Computed values

An O atom (in Cl2HMoOS; bonded to Mo) of the adsorbed product of the step O-MoOCl3* + H2S → O-MoOCl2(SH)* + HCl (earlier: MoOCl4 binds at O-H and loses Cl as HCl) on (101)-oriented α-cristobalite SiO2 with a single-silanol surface concentration of 4.9 × 10¹⁴ cm⁻² (coverage 0.61 per nm²) was studied in HSE06 ΔSCF on r2SCAN+rVV10 geometries (remark: not checked against measurements; the product may have lower forms), where its O 1s core-level shift with respect to Mo-bound O in gaseous MoOCl4 equals -1.17 eV. Within optB88-vdW//rev-vdW-DF2, the reaction SiOCH(CH3)2* → CH3CH(CH3)O* + Si* on Si-terminated C54-TiSi2(111) (remark: not checked against measurements; the surface itself rearranges) is found to have a reaction energy with each species adsorbed separately of -0.07 eV. Within RPBE//r2SCAN+rVV10, the reaction H* + H* → H2(g) (recombinative desorption; both atoms leave one Ge atom) with both atoms from the first of two neighbouring top atoms that aren't dimerised (GeH-H and GeH-H) on H-covered Si(001)-2×1, with its top two layers of Ge (2.36 nm² cell) (remark: r2SCAN+rVV10 missed its lab check on barriers) is found to have a reaction barrier of 1.57 eV and a backward barrier from the adsorbed products of 0.72 eV. Within r2SCAN+rVV10, tetragonal (P42/nmc) Hf0.5Zr0.5O2 with Al on 12.5% of the cation sites, Ge on 6.25% of the cation sites and compensating vacancies on 3.12% of the O sites (stress-free, one quasi-random Hf13Zr13Al4Ge2O62 cell) (remark: this method missed its lab check; the tetragonal cell is distorted, and is tetragonal only on average) is found to have a mean static relative permittivity at constant strain of 24.3, a minimum principal value of the static relative permittivity tensor at fixed strain of 19.4, a median principal value of the static relative permittivity tensor, constant strain of 23.8 and a largest eigenvalue of the static dielectric tensor at fixed strain of 29.6. One CO2 molecule in phosphosilicate glass with one P to eight Si (modelled as Si32P4O74) was studied in rev-vdW-DF2 on r2SCAN+rVV10 geometries (remark: not checked against measurements; the glass is a bond-switching model; in some cells what the saddle joins is unconfirmed, or the barrier is only a lower bound for its path), where its median permeation activation energy E_P (5 cells, maximum along the most favorable pathway through the glass, measured from the free gas) equals 0.95 eV and its median E_a for diffusion (highest transition state on the easiest route through the glass vs. the most stable site, n = 5 cells) equals 1.29 eV. Within HSE06-D3(BJ)//r2SCAN+rVV10, the etch step (*C)3Si(OH) + HF(g) + HF(g) → (*C)2SiF(OH) + *CH + HF(g) (HF breaking the Si-C back bond, with a second HF as the proton's relay) on 4H-SiC(0001), with one OH on each top Si atom (0.98 nm² cell) (remark: not checked against measurements; on the hexagonally stacked one of this polytype's two terraces) is found to have an energy of co-adsorption of both molecules prior to reaction (exothermic negative) of -0.96 eV, an energy of reaction for infinitely separated reactants and products of 1.64 eV, an overall reaction energy at the best site identified (reactants and products both separated) of 1.54 eV, a ΔE_rxn from isolated reactants to adsorbed products (before desorption) of 1.25 eV and a desorption energy of the gas-phase product of 0.39 eV. Within DFT-PBEsol, polar orthorhombic (Pca21) HfO2 with Y on 12.5% of the cation sites and compensating vacancies on 3.12% of the O sites, with the dopants clustered on neighbouring sites (stress-free, Hf28Y4O62 cell, single domain, axis 1 the long one and 3 along the polarization as counted from fluorite) (remark: not checked against measurements) is found to have an elastic modulus C44 of 72 GPa, an elastic modulus C55 of 58 GPa and an elastic modulus C66 of 97 GPa. Within ωB97X-D3(BJ), gaseous Mo(CO)5(PMe3)⁻ (doublet, anion of: pentacarbonyl(trimethylphosphine)molybdenum) (remark: more diffuse functions might bind the anion more; the ion is at best metastable) is found to have a max. bond angle C-Mo-P of 179 degrees.